interstitial Pd in amorphous HfO₂, net charge +1, mean of per-cell minimum-energy sites by r2SCAN meta-GGA (remark: this method missed its lab check; a learned potential made the glass) => first-neighbour distance of the Pd atom 2.17 angstrom